Simulation summary

GaH2Cl3 (Cmcm); r2SCAN+rVV10; conduction-band density-of-states effective mass: 1.8 m₀; effective DOS Nc (T = 300 K): 6e+19 per cm³; splitting between the lowest and second-lowest conduction bands: 0.58 eV; effective mass of holes: 4.4 m₀; DOS effective mass m*_DOS (holes): 6.5 m₀; valence band effective density of states Nv at room temperature: 4.2e+20 per cm³